DFT results

HSE06 on r2SCAN geometries predicts that an In atom (bonded to 4 O; 3.33 Å from the defect) at an O vacancy (charge +2; the missing O was bonded to 3 In and 1 Zn; nearest metals In at 2.2 Å, In at 2.6 Å, Zn at 2.7 Å, In at 2.7 Å and In at 3.3 Å) in amorphous indium gallium zinc oxide with an atomic ratio of In:Ga:Zn = 2:1:1 (remark: such values missed their lab check, which had only other elements; a learned potential made the glass; includes a lasting rearrangement of the glass) has a ¹¹⁵In quadrupolar coupling constant C_Q of -262 MHz. r2SCAN on r2SCAN+rVV10 geometries gives an N atom (bonded to 2 C and Zr, and to Si of the surface; one of 3 alike) of intact adsorbed Zr(NMe2)4 on clean Si-Co-Si trilayer-terminated CoSi2(111) (adsorbed at an areal density of 0.91/nm²) an initial-state Bader charge of N (no core hole) of -1.50 e, a N Bader charge (core-hole state, incl. hole charge) of -1.33 e and an adsorbate Bader electron gain in the core-hole state (overstates charge transfer) of 0.54. DFT-r2SCAN predicts that H interstitial in 2:1:2 (In:Ga:Zn) amorphous In-Ga-Zn oxide (-1 charge state, H–Ga bond lengths 1.74 Å and 1.76 Å, shortest H···O distance 2.35 Å) (remark: a learned potential made the glass; this method's wavenumbers just missed their lab check) has a highest harmonic wavenumber of H of 1433 1/cm and a Bader charge on H of -0.48 e. DFT (LDA) predicts that In/F co-substituted anatase TiO2 with 2 In on the Ti sublattice and 2 F on the O sublattice per 8 f.u. (lowest-energy configuration found, relaxed to zero stress, space group P-421m, parent anatase axes with a ≤ b, single domain at 0 K and constant strain) (remark: the same calculation in r2SCAN+rVV10 missed its lab check) has a relative permittivity εr in the b direction from the D–E chord between ±1 MV/cm of 40.3, an induced dipole moment per unit volume along b in a 1 MV/cm field of 3.48 μC/cm² and a Wst (1 MV/cm, E ∥ b) of 1.73 J/cm³. HSE06-D3(BJ)//r2SCAN+rVV10 predicts that a neutral Sn atom on Si's site in clean (001) surface of silicon with 2×1 periodicity (2.36 nm² surface cell) (remark: r2SCAN+rVV10 missed its lab check) has a ΔE(9→6), negative when favorable of -0.02 eV. r2SCAN-D4//ωB97X-D3(BJ) gives the capture of a free electron by vapor-phase GaCl(AsH3) with dissociation to GaCl⁻ + AsH3 (remark: not checked against measurements) a 0 K thermochemical limit for the reaction of -0.21 eV. transition-state theory on optB88-vdW//r2SCAN+rVV10 gives the reaction O-H* + MoCl5 → O-MoCl4* + HCl at a full inhibitor layer of acetylacetone (enol) (bound by Hacac + OH* → C5H7O2* + H2O; 2.0 per nm²) on amorphous TiO2 with 4.1 OH per 100 Å² of surface (1.46 nm² slab cell, gas phase at 10 Pa) (remark: not checked against measurements; one patch of a glass that a learned potential made; with estimated vibrations) an Arrhenius parameter Ea for the rate constant from the adsorbed state at 400 °C of 0.28 eV, a log10 of the first-order rate constant for reaction of the adsorbed species, in s⁻¹, at 400 °C of 9.8, a log10 of the backward rate constant (s⁻¹) at 400 °C of 8.3 and a log10 of the reaction probability at 400 °C of -0.2. ωB97M-V//ωB97X-D3(BJ) predicts that the gas-phase dissociation Si(iBu)Cl2⁻ → Si(iBu)Cl⁻ + Cl (remark: not checked against measurements) has a ΔE_diss(0 K) of 4.79 eV.